With GGA-PBEsol, we obtain for Sr4Se3S in Pm-3m a bulk modulus B of 47 GPa.

With GGA-PBEsol, we obtain for B2 MgAg in Pm-3m a bulk modulus B of 73 GPa. Experimentally, it has a bulk modulus of 68.6 GPa (beta', single crystal, 77 K, from single-crystal elastic constants).

Calculations on orthorhombic NiRu₅ in Pmn2₁ with GGA-PBE yield a bulk modulus B of 290 GPa.

Calculations on orthorhombic ordered W₀.₂₅Mo₀.₇₅C in Imm2 with GGA-PBEsol yield a bulk modulus B of 382 GPa.